{"compound": "Bi2MgO4", "space_group": "C2/m", "system": "Pb on Bi's site", "method": "r²SCAN with HSE06 band edges", "(0/-1) defect level above the top of the valence band [eV]": 1.09, "(0/-1) defect level below the bottom of the conduction band [eV]": 2.14}
{"compound": "β-gallium oxide", "system": "Zn substituting for Ga next to C substituting for O (Zn_Ga–C_O)", "method": "PBE0", "(+3/0) defect level above the top of the valence band [eV]": 3.32, "(0/-1) defect level above the top of the valence band [eV]": 3.44, "(-1/-2) defect level above the top of the valence band [eV]": 4.50}